{"formula": "Cd2 Ge1 N4 Si1", "sg": "P2_1, monoclinic", "xc": "PET-OMAD-S (machine-learned potential)", "E_form [eV per atom]": -0.39}
{"formula": "CuS", "sg": "P42/mmc", "case": "-1.6% uniaxial strain along [100]", "xc": "DFT (PBEsol)", "D(E) averaged from about 0.2 eV below to about 0.2 eV above E_F [states/eV per atom]": 0.378, "average v_F [10⁵ m/s]": 6.386, "strain energy [meV per atom]": 1.911}
{"formula": "Co2 Ir1 Si6", "sg": "P-3m1, trigonal", "xc": "DFT-LDA", "ρ_calc [g/cm3]": 6.744, "mean distance to the closest neighbouring atom [Å]": 2.276, "lattice parameter along the a axis [Å]": 3.790, "length of lattice vector c [Å]": 9.471, "mean bond length between the Ir site and its 8 nearest neighbours [Å]": 2.430}
{"formula": "Cd4Zn4STe7", "sg": "Cm", "case": "-2% biaxial strain in the (100) plane", "xc": "Stillinger-Weber (force field)", "strain energy [meV per atom]": 6.334, "half-trace of the in-plane stress tensor (compression negative) [GPa]": -1.703}
{"formula": "BaPbTi2O6", "sg": "Fm-3m", "xc": "BLYP", "remark": "doubtful", "direction-averaged hole mass m_h (harmonic mean) [m_e]": 1.415}
{"formula": "Co1 Ge2 Ni3 Si2", "sg": "Pm, monoclinic", "xc": "SevenNet-l3i5 (machine-learned potential)", "bulk modulus [GPa]": 160}
{"formula": "SiC", "sg": "P-6m2", "xc": "DFT (PBE)", "ρ_calc [g/cm3]": 3.650, "mean distance to the closest neighbouring atom [Å]": 2.093, "lattice parameter along the a axis [Å]": 2.870, "length of lattice vector c [Å]": 2.558, "shortest Si nearest-neighbor distance [Å]": 2.093, "lab value": "SiC (α, P63mc): density 3.2 g/cm³ (ceramic, sintered)"}
{"formula": "CaHCl", "case": "sheet", "xc": "PBE0@PBE", "calculated VBM–CBM gap [eV]": 5.92}